First-principles data

* (10-10) Mg2Zn surface [P63/mmc, #194]: r²SCAN WF 3.61 eV
* Pt4CuAu4Hg3 [P3m1, #156]: r²SCAN volume 17.0 Å³/atom
* Na2BaLa2Ti4O13 [I4/mmm, #139]: r²SCAN magnetic moment 0.00 μ_B/atom
* Ga20Sn5O39Te [Cm, #8]: r²SCANh formation enthalpy -1.97 eV atom⁻¹
* RbSbTeSe [R3m, #160]: r²SCAN+rVV10 Wulff shape flatness 1
* carbon dioxide [P42/mnm, #136]: r²SCAN+rVV10 shear modulus 6 GPa, Young's modulus 14 GPa [lab value: CO2 (solid, Pa-3): Young's modulus = 13.12 GPa (80 K)]
* L12 Cu3Al: r²SCAN shear modulus 45 GPa
* Ba8Ni3Ta4O24 [R-3m, #166]: r²SCAN+U magnetic moment 0.00 μ_B/atom
* (0001) Ni3Al2Si2 surface [R-3m, #166], NM calculation: r²SCAN WF 5.21 eV
* ThRu3 [P4/mbm, #127]: r²SCAN elongation of the Wulff shape 1, Wulff shape flatness 1.01, surface area fraction of the dominant form on the equilibrium crystal shape 18 %, mean surface energy of the equilibrium morphology 1.89 J m⁻², formation energy of a 5 nm nanoparticle 0.058 eV atom⁻¹, sphericity of the Wulff shape 0.97
* La8Bi7IO32 [P1], no spin: r²SCAN formation enthalpy -2.10 eV atom⁻¹
* (001) Y3Si4 surface [Cmcm, #63]: r²SCAN+rVV10 surface energy σ 1.24 J m⁻²
* zinc tin nitride [Pmc21, #26]: r²SCAN+rVV10 formation enthalpy -0.15 eV atom⁻¹
* NaTh2Ga2Ge2N2 [R-3m]: r²SCAN+rVV10 bulk modulus B 65 GPa
* MgWO4·H2O [C2/c, #15]: r²SCAN ρ 4.44 g cm⁻³, ΔE vs. competing phases 34 meV/atom, atomization energy per atom 5.26 eV atom⁻¹
* Y4In2Se7 [P21/m, #11]: r²SCAN+rVV10 volume 28.1 Å³/atom
* (32-51) SrNiO2 surface [R-3, #148], NM calculation: r²SCAN (remark: perhaps lowered by a distortion) surface energy σ 0.67 J m⁻²
* K7Ga9S16 [P1, #1]: r²SCAN+rVV10 volume 24.3 Å³/atom
* CdBe4Te5 [I-4m2]: r²SCAN formation enthalpy -0.45 eV atom⁻¹
* (10-12) Mn3Co2As5 surface [P63/mmc, #194]: r²SCAN surface energy σ 1.05 J m⁻²
* Cu2FeS3 [Cc]: r²SCAN formation enthalpy -0.44 eV atom⁻¹
* TaTe2Cl6 [P-1, #2]: r²SCAN+rVV10 magnetic moment 0.00 μ_B/atom
* Ba2Al(PO4)2(OH) [P21/m]: a search for surface states (r²SCAN) calculated extension of empty surface states into the gap from the conduction band edge 0.62 eV, calculated band gap narrowing due to occupied surface states 0.91 eV, calculated energy range of the band gap covered by surface states 1.53 eV
* (110) MgZn2Cl6 surface [C2/c, #15]: r²SCAN+rVV10 ionization potential 7.85 eV
* (010) Zr3NbMoMnGe3 surface [Pmn21, #31]: r²SCAN surface energy σ 1.82 J m⁻²
* NH4Rb4Mn2Cl9 [I-4m2, #119]: HSE06 calculated smallest direct gap 5.31 eV
* CuGa [Pnma, #62]: r²SCAN volume 14.0 Å³/atom
* antiperovskite Ca3SnO: r²SCAN shear modulus 52 GPa, Young's modulus 121 GPa
* BiCu6O8 [Fm-3m]: r²SCAN ρ 5.93 g cm⁻³, ΔE vs. competing phases 67 meV/atom, atomization energy per atom 4.01 eV atom⁻¹
* Ti4C3N [Pm-3m]: GGA-PBEsol magnetic moment 0.00 μ_B/atom
* Ga2AlP3 [Cc, #9]: r²SCAN shear modulus 55 GPa, Young's modulus 138 GPa
* Ti2Sb3S4 [P21/m, #11]: r²SCAN+D4 bulk modulus B 35 GPa